{"formula": "YMgNi4", "sg": "F-43m, cubic", "xc": "r2SCAN", "ρ [g/cm3]": 6.90, "formation energy with respect to competing phases [meV atom⁻¹]": -41, "cohesive energy per atom [eV/atom]": 4.41, "N(EF) [per eV per atom]": 0.60}